Task: estimate the DFT (PBE) result for gadolinium gallium sulfide (Gd₃GaS₆) (Cmc2₁).
Answer: ΔE_f -1.76 eV/atom